With r2SCAN, we obtain for an H atom (neighbours Zn at 1.77 Å (which has 4 O), Ga at 2.09 Å (4 O); nearest O at 2.22 and 2.26 Å) with the most spin in its sphere at interstitial H (charge 0; as H on metal; nearest metals Zn at 1.8 Å, Ga at 2.1 Å, Ga at 2.4 Å, Ga at 2.6 Å and Ga at 3.3 Å) in a-InGaZnO4 (cooling rate 3 K/ps) (remark: a learned potential made the glass; the structure isn't a minimum in HSE06; this form is never the stable one in HSE06) a net s spin on the atom (in its PAW sphere) of 0.249 electrons.